* ScIn2GaO6 (R3, #146): r²SCAN compression modulus 188 GPa